DFT results

SevenNet-l3i5 (machine-learned potential) run on RuCoNiGe6 [P3m1] finished: lowest optical phonon at the zone centre (negative if imaginary) = 31.58 cm⁻¹
Tersoff (force field) run on Si3C [P-4m2], +3.6% biaxial strain in the (001) plane, other dimensions held finished: lowest optical phonon at the zone centre (negative if imaginary) = 332.0 cm⁻¹
GGA-PBEsol run on LiMg7 [P-6m2], +1% biaxial strain in the (0001) plane, other dimensions held finished: lowest optical phonon at the zone centre (negative if imaginary) = 98.22 cm⁻¹
PBE+D3(BJ) run on PtS2 [P-3m1] finished: lowest optical phonon at the zone centre (negative if imaginary) = 294.5 cm⁻¹
MACE-MPA-0+D3(BJ) (machine-learned potential) run on ordered In0.5Ga0.5S0.5Se0.5 [P-6m2], at 6 GPa finished: lowest optical phonon at the zone centre (negative if imaginary) = 18.19 cm⁻¹
BLYP+D3(BJ) run on ordered K0.5Na0.5H [P4/mmm], +4.5% shear strain between [110] and [001] finished: lowest optical phonon at the zone centre (negative if imaginary) = 61.11 cm⁻¹
PBE+D3(BJ) run on NaH [Fm-3m], -2.4% uniaxial strain along [001] finished: lowest optical phonon at the zone centre (negative if imaginary) = 538.2 cm⁻¹, mean electronic relative permittivity = 3.143, long-wavelength refractive index (mean over directions) = 1.773, birefringence (extraordinary less ordinary index) = -0.017 [experiment: unstrained NaH (Fm-3m): refractive index = 1.47 (at 589 nm, 298 K)]
GGA-PBEsol run on rock-salt NbC [Fm-3m], +2.4% biaxial strain in the (001) plane, other dimensions held finished: lowest optical phonon at the zone centre (negative if imaginary) = 465.2 cm⁻¹
LDA run on B2NP [P-6m2] finished: lowest optical phonon at the zone centre (negative if imaginary) = -218.9 cm⁻¹
PET-OMat-S (machine-learned potential) run on Al2PCl [R-3m] finished: lowest optical phonon at the zone centre (negative if imaginary) = -87.23 cm⁻¹
WC run on WO3 [P4/nmm], +1.6% biaxial strain in the (001) plane finished: lowest optical phonon at the zone centre (negative if imaginary) = -235.1 cm⁻¹
GGA-PBEsol run on HfO2 [P42/nmc], -1.5% biaxial strain in the (001) plane, other dimensions held finished: lowest optical phonon at the zone centre (negative if imaginary) = 112.9 cm⁻¹, mean electronic relative permittivity = 5.142 [experiment: unstrained HfO2 (phase not stated): electronic permittivity = 4 (refractive index squared)]
GGA-PBEsol run on CoTa2 [Fm-3m] finished: lowest optical phonon at the zone centre (negative if imaginary) = 158.3 cm⁻¹
PET-MAD-S 1.6+D3(BJ) (machine-learned potential) run on Ta3SeI7 [P63mc], at 2 GPa finished: lowest optical phonon at the zone centre (negative if imaginary) = 22.34 cm⁻¹
LDA run on HgMg2S2Se [P3m1] (remark: doubtful) finished: lowest optical phonon at the zone centre (negative if imaginary) = 29.10 cm⁻¹
PET-OMAD-S (machine-learned potential) run on Au2AgSn [P-6m2] finished: lowest optical phonon at the zone centre (negative if imaginary) = 78.37 cm⁻¹
r²SCAN run on AlN, +0.8% uniaxial strain along [0001] finished: lowest optical phonon at the zone centre (negative if imaginary) = 248.5 cm⁻¹
GGA-PBEsol run on InAlO3 [R3c] finished: lowest optical phonon at the zone centre (negative if imaginary) = 144.9 cm⁻¹, mean electronic relative permittivity = 4.213
GGA-PBE run on ScAlN2 [P4/mmm], +2% biaxial strain in the (001) plane, other dimensions held finished: lowest optical phonon at the zone centre (negative if imaginary) = -83.15 cm⁻¹
MACE-MPA-0 (machine-learned potential) run on BAl2AsSb2 [Cm] finished: lowest optical phonon at the zone centre (negative if imaginary) = 74.95 cm⁻¹
GGA-PBEsol run on TiSSe, nanosheet finished: lowest optical phonon at the zone centre (negative if imaginary) = 123.4 cm⁻¹
PET-OMat-S+D3(BJ) (machine-learned potential) run on CdCl2 [R-3m] finished: lowest optical phonon at the zone centre (negative if imaginary) = 123.6 cm⁻¹
CHGNet 0.3.0+D3(BJ) (machine-learned potential) run on HfZrMo2O8 [P2/m] finished: lowest optical phonon at the zone centre (negative if imaginary) = -163.3 cm⁻¹
GGA-PBE run on Al2InN3 [Cmc21], -1.5% biaxial strain in the (001) plane finished: lowest optical phonon at the zone centre (negative if imaginary) = 125.3 cm⁻¹